Computed values

double perovskite Ba$_2$InTaO$_6$ / HSE06 / magnetic moment 0.00 Bohr magnetons per atom
monoclinic Cd2 Ge3 O8 in #12 / r²SCAN / shear modulus 56 GPa / elastic modulus 150 GPa
monoclinic holmium titanium tantalum oxide (HoTiTaO$_6$) in #14 / r2SCANh / calculated density 7.83 g/cm³ / energy relative to the most stable decomposition products -3 meV per atom
tetragonal HgSn$_2$Bi$_2$ intermetallic in #139 / r2SCAN+rVV10 / volume 34.9 A^3/atom